First-principles data

| compound | symmetry | case | experiment | theory | computed direct band gap [eV] |
|---|---|---|---|---|---|
| wurtzite GaN | P63mc | -1% biaxial strain in the (0001) plane | unstrained GaN (hexagonal, P63mc): band gap 3.5 eV (0 K) | DFT (PBE) | 2.003 |
| tetragonal Al4BaPbTe8 | No. 89 | +3% biaxial strain in the (001) plane | - | hybrid DFT (HSE06) | 2.264 |